First-principles data

Compound	Case	Method	Remark	Result
hydrogen at an interstitial site near the junction of orthorhombic-phase HfO₂(100) and amorphous SiO₂	depth 4.0 Å in o-HfO₂ (from interface 2), 1 O neighbours at q = +1, 3 Hf neighbours at q = -2	HSE06	one site in one model; its depth differs with its charge	net spin moment (charge state -2) 1 μB; length of the H atom's shortest bond, to Hf (charge state -2) 1.927 Å; intrinsic atomic orbital (IAO) charge of the H atom (charge state -2) -0.23 e; largest Hirshfeld spin of one atom, on Hf (charge state -2) 0.29 μB
4H-silicon carbide	complex formed by vanadium at the silicon position and a native carbon interstitial, 4H polytype, charge -1, on the Si site with 4 C at 1.88 to 1.89 Å and the C site with 4 Si at 1.89 Å, atom: C with 3 Si at 1.81 to 1.83 Å and 1 V at 2.01 Å, 2.0 Å from the defect	PBEsol ΔSCF on r²SCAN geometries	such values missed their lab check	core-level C 1s binding-energy shift (relative to the same site in the perfect crystal) -1.28 eV; core-level C 1s binding-energy shift (relative to the mean over C's sites in the perfect crystal) -1.30 eV
lithium and hafnium co-doped GaN, hexagonal BN-like polymorph with planarity enforced, 2.08% and 4.17% of cation sites respectively	zero external stress, random alloy modelled by one Ga₄₅Hf₂LiN₄₈ SQS	PBEsol	not checked against measurements	lattice constant a 3.326 Å; lattice constant c 4.712 Å
zircon-type ZrSiO₄	yttrium–hydrogen complex (Y_Zr–Hᵢ), charge -1, spin 1/2, about C1 symmetry, nucleus: Si with 4 O at 1.59 to 1.68 Å, 3.9 Å from the atom with the most spin	r²SCAN on HSE06 geometries	this charge is never the stable one; the isotropic part lacks core polarization	isotropic ²⁹Si hyperfine coupling a -6.37 MHz; axial ²⁹Si hyperfine coupling b (A∥ = a + 2b) -0.47 MHz
amorphous In-Ga-Zn-O (In:Ga:Zn = 4:1:1)	In atom (bonded to 6 O; 3.70 Å from the defect) at an O vacancy holding one H (charge +1; as H on metal; the missing O was bonded to 3 In; nearest metals In at 2.1 Å, In at 2.2 Å, In at 2.9 Å, In at 3.7 Å and In at 3.7 Å)	HSE06 on r²SCAN geometries	such values missed their lab check, which had only other elements; a learned potential made the glass	quadrupole coupling C_Q of ¹¹⁵In -97 MHz
SiO₂ on the {0001} faces of 4H-SiC	C atom (bonded to 1 H at 1.10 Å and 3 Si at 1.86 to 1.87 Å; bonded to the added H; 1.0 Å into the 4H-SiC from the interface at the Si face (0001) of 4H-SiC) at a Si vacancy with added 3 H (charge 0; spin moment 1 μB; 3.1 Å into the 4H-SiC from the interface at the Si face (0001) of 4H-SiC) in a stack	HSE06	one small model of the interface	intrinsic-atomic-orbital (IAO) charge of C (ground state) -1.02 e
Ir atom inserted into amorphous ZrSiO₄	total cell charge +3, mean over cells of the lowest-energy site	r2SCAN	a learned potential made the glass	Bader charge of Ir 1.33 e; net spin moment 1 μB
cassiterite (tin dioxide)	calcium at the tin position (Ca_Sn), N↑ − N↓ equivalent to 3 μB at q = +1 and 2 μB at q = 0	HISS	the spin is unsure; from an extrapolated curve; such barriers missed their lab check, and real ones can be far lower	classical capture barrier from the configuration-coordinate curves (electron capture at charge +1) 0.53 eV
a-InZnO (In:Zn = 2:1)	In atom (neighbours O at 2.05, 2.09, 2.18, 2.29 and 2.34 Å; nearest metal In at 3.20 Å; 2.47 Å from the defect) at an O vacancy (charge +2; the missing O was bonded to 4 In and 1 Zn; nearest metals In at 2.3 Å, In at 2.3 Å, Zn at 2.4 Å, In at 2.4 Å and In at 2.5 Å)	r2SCAN	such values missed their lab check, which had only other elements; a learned potential made the glass	quadrupole coupling C_Q of ¹¹⁵In -295 MHz; field-gradient asymmetry η 0.66
amorphous In-Ga oxide (In:Ga = 3:1)	In atom (bonded to 6 O; to 5 O without the defect; 3.68 Å from the defect) at an O vacancy holding one H (charge -1; as H on metal; the missing O was bonded to 3 In and 1 Ga; nearest metals Ga at 1.7 Å, In at 1.9 Å, In at 2.4 Å, In at 2.5 Å and In at 3.6 Å)	r2SCAN	such values missed their lab check, which had only other elements; a learned potential made the glass; it may ionize in a larger cell; metals trap two of the electrons, and in HSE06 such forms are almost never as stable as charge +1	quadrupole coupling C_Q of ¹¹⁵In 279 MHz; field-gradient asymmetry η 0.50
2H-aluminum nitride	chromium at the aluminum position (Cr_Al), charge state -1, 4 unpaired electrons	HSE06 (partly with r²SCAN force constants) + T-matrix	not checked against measurements; the defect's scattering is probably a little low; a charged defect's resonance can depend on the cell's size; leaves out scattering by the defect's spin or reorientation	lowest resonant phonon-scattering frequency (sharp or broad, from the scattering phase shifts) 4.0 THz
germanium at the coincidence-lattice interface of rhodium (111) with the aluminum-terminated (0001) face of α-phase Al₂O₃	solute coverage 1 atom per 0.75 nm², 3:1 coincidence cell, 30° rotation, Al₂O₃ strained -2.2% and -2.2%	PBEsol	not checked against measurements; an idealized interface, with no sites tried inside the Al2O3; the cell's two interfaces act on each other across the thin layer	segregation energy from a substitutional site in bulk Rh (negative if bound) (most stable site) -0.31 eV